DFT results

optB86b-vdW on r2SCAN geometries predicts that vacancy-mediated migration of lithium in HfB₂ [No. 191] (Hf-substitutional, in a pair with V_Hf, rich limits at Δμi = 0 or zero vacancy formation energy, whichever is reached first, without other compounds) (remark: the same calculation in r2SCAN missed its lab check; may not be converged with the cell's size; diffusion in real samples may be far faster) has a Hf-rich activation energy for diffusion via equilibrium vacancies of 10.14 eV and a B-rich activation energy for diffusion via equilibrium vacancies of 7.02 eV.
PBEsol on r2SCAN geometries predicts that vacancy-mediated migration of magnesium in TaN [No. 189] (Ta-substitutional, in a pair with V_Ta, rich limits at Δμi = 0 or zero vacancy formation energy, whichever is reached first, without other compounds) (remark: the same calculation in r2SCAN missed its lab check; may not be converged with the cell's size; diffusion in real samples may be far faster) has a Ta-rich activation energy for diffusion via equilibrium vacancies of 7.43 eV and a N-rich activation energy for diffusion via equilibrium vacancies of 4.74 eV.
r²SCAN gives vacancy-mediated migration of rhodium in ZrSi₂ [No. 63] (on Si's site, paired with a Si vacancy, axes c < a < b, rich limits from the pure elements or spontaneous vacancy formation, competing phases ignored) (remark: this method missed its lab check; diffusion in real samples may be far faster) a Zr-rich activation energy for diffusion via equilibrium vacancies of 1.74 eV and a Si-rich activation energy for diffusion via equilibrium vacancies of 2.54 eV.
PBEsol on r2SCAN geometries gives vacancy-mediated migration of tungsten in OsAl [No. 221] (solute W substituted for Os plus an Os vacancy as the starting pair, whose minimum-energy configuration has W on the Al site, rich conditions bounded by the pure elements or by vacancies forming spontaneously, ignoring competing phases) (remark: the same calculation in r2SCAN missed its lab check; may not be converged with the cell's size; an upper bound; diffusion in real samples may be far faster) an Os-rich activation energy for diffusion via equilibrium vacancies of 4.09 eV and an Al-rich activation energy for diffusion via equilibrium vacancies of 3.39 eV.
PBEsol on r2SCAN geometries predicts that K migration by the vacancy mechanism in TiSi2 [Fddd] (on Si's site, paired with a vacancy of Si, axes a < b < c, rich limits set by the pure elements or spontaneous vacancies, ignoring other compounds) (remark: the same calculation in r2SCAN missed its lab check; diffusion in real samples may be far faster) has a Ti-rich activation energy for diffusion via equilibrium vacancies of 2.21 eV and a Si-rich activation energy for diffusion via equilibrium vacancies of 3.21 eV.
PBEsol on r2SCAN geometries predicts that vacancy-mediated migration of beryllium in Al [No. 225] (substitutional on the Al site, paired with V_Al) (remark: the same calculation in r2SCAN missed its lab check on differences between solutes) has an activation energy for diffusion including vacancy formation, thermal equilibrium vacancies of 1.23 eV and a Q at fixed vacancy concentration of 0.54 eV.
PBEsol on r2SCAN geometries predicts that vacancy-mediated migration of yttrium in Ta [No. 229] (substitutional on the Ta site, paired with V_Ta) (remark: the same calculation in r2SCAN missed its lab check on differences between solutes; may not be converged with the cell's size) has an activation energy for diffusion including vacancy formation, thermal equilibrium vacancies of 3.24 eV and a Q at fixed vacancy concentration of -0.04 eV.
optB86b-vdW on r2SCAN geometries predicts that vacancy-mediated migration of antimony in Ti [No. 194] (substitutional on the Ti site, paired with V_Ti) (remark: the same calculation in r2SCAN missed its lab check on differences between solutes) has an activation energy for diffusion including vacancy formation, thermal equilibrium vacancies of 2.57 eV and a Q at fixed vacancy concentration of 0.39 eV.
RPBE on r2SCAN geometries gives vacancy-mediated migration of antimony in TiSi [No. 62] (Si-site substitution plus Si vacancy, b < c < a cell convention, element-rich limits at the elemental phases or spontaneous vacancy onset, ignoring other compounds) (remark: the same calculation in r2SCAN missed its lab check; diffusion in real samples may be far faster) a Ti-rich activation energy for diffusion via equilibrium vacancies of 3.66 eV and a Si-rich activation energy for diffusion via equilibrium vacancies of 5.14 eV.
RPBE on r2SCAN geometries gives vacancy-mediated migration of sodium in Pd₂Si [No. 189] (Pd-substitutional, in a pair with V_Pd, rich limits at Δμi = 0 or zero vacancy formation energy, whichever is reached first, without other compounds) (remark: the same calculation in r2SCAN missed its lab check; diffusion in real samples may be far faster) a Pd-rich activation energy for diffusion via equilibrium vacancies of 2.41 eV and a Si-rich activation energy for diffusion via equilibrium vacancies of 1.42 eV.
PBEsol on r2SCAN geometries predicts that vacancy-mediated migration of tin in MoP [No. 187] (Mo-substitutional, in a pair with V_Mo, rich limits at Δμi = 0 or zero vacancy formation energy, whichever is reached first, without other compounds) (remark: the same calculation in r2SCAN missed its lab check; a structure wasn't relaxed in its final electronic state; an upper bound; diffusion in real samples may be far faster) has a Mo-rich activation energy for diffusion via equilibrium vacancies of 5.79 eV and a P-rich activation energy for diffusion via equilibrium vacancies of 4.26 eV.
optB86b-vdW on r2SCAN geometries gives vacancy-mediated migration of gallium in Hf [No. 194] (substitutional on the Hf site, paired with V_Hf) (remark: the same calculation in r2SCAN missed its lab check on differences between solutes) an activation energy for diffusion including vacancy formation, thermal equilibrium vacancies of 3.09 eV and a Q at fixed vacancy concentration of 0.76 eV.
RPBE on r2SCAN geometries gives vacancy-mediated migration of vanadium in Ni₂Si [No. 62] (substitutional on the Ni site, paired with a Ni vacancy, b < a < c setting, chemical potentials limited by the elemental phases or spontaneous vacancy formation, competing compounds neglected) (remark: the same calculation in r2SCAN missed its lab check; diffusion in real samples may be far faster) a Ni-rich activation energy for diffusion via equilibrium vacancies of 2.53 eV and a Si-rich activation energy for diffusion via equilibrium vacancies of 1.76 eV.
RPBE on r2SCAN geometries predicts that vacancy-mediated migration of bismuth in NiAl [No. 221] (solute Bi substituted for Ni plus an Ni vacancy as the starting pair, whose minimum-energy configuration has Bi on the Al site, rich conditions bounded by the pure elements or by vacancies forming spontaneously, ignoring competing phases) (remark: the same calculation in r2SCAN missed its lab check; may not be converged with the cell's size; an upper bound; diffusion in real samples may be far faster) has a Ni-rich activation energy for diffusion via equilibrium vacancies of 2.64 eV and an Al-rich activation energy for diffusion via equilibrium vacancies of 1.60 eV.
r²SCAN gives Rh migration by the vacancy mechanism in NiSi [Pnma] (on Ni's site, paired with a vacancy of Ni, axes b < a < c, rich limits set by the pure elements or spontaneous vacancies, ignoring other compounds) (remark: this method missed its lab check; diffusion in real samples may be far faster) a Ni-rich activation energy for diffusion via equilibrium vacancies of 4.67 eV and a Si-rich activation energy for diffusion via equilibrium vacancies of 3.72 eV.
optB86b-vdW on r2SCAN geometries predicts that vacancy-mediated migration of rhenium in MoC [No. 187] (Mo-substitutional, in a pair with V_Mo, rich limits at Δμi = 0 or zero vacancy formation energy, whichever is reached first, without other compounds) (remark: the same calculation in r2SCAN missed its lab check; a structure wasn't relaxed in its final electronic state; diffusion in real samples may be far faster) has a Mo-rich activation energy for diffusion via equilibrium vacancies of 9.35 eV and a C-rich activation energy for diffusion via equilibrium vacancies of 8.90 eV.